* Ru(CO)4 adsorbed on Ru(0001) precovered with 3.9 CO per nm², 1.02 nm² cell: optB88-vdW//rev-vdW-DF2 (remark: the same calculation in rev-vdW-DF2 missed its lab check on clean surfaces; a ligand is bound by another atom than usual; an adsorbed state may be short-lived) energy of adsorption (negative = exothermic) -3.85 eV